First-principles data

Crystal & System & Functional & Result \\
\hline
RuCp2 adsorbed on a free sheet of graphene & coverage 0.77 per nm², intact & r²SCAN+rVV10 & shortest nonbonded distance from adsorbate H to surface C 2.79 Å \\
HCOOH on Si(111) terminated by one CH$_{3}$ group per surface Si atom & coverage 0.87 per nm², intact & r²SCAN+rVV10 & shortest nonbonded distance from adsorbate H to surface C 2.27 Å; largest change in C-O bond length on adsorption -0.006 Å; largest change in O-H bond length on adsorption 0.005 Å; largest change in C-H bond length on adsorption 0.001 Å \\